Task: estimate the r²SCAN+rVV10 result for the palladium platinum selenide PdPtSe4 (space group No. 12).
Answer: nearest neighbours (Pt–Se) 2.51 Å and nearest neighbours (Pd–Se) 2.52 Å